Calculated properties

optB88-vdW predicts that D019 WIr3 has a DOS near E_F (about ±0.4 eV) of 0.564 states/eV per atom.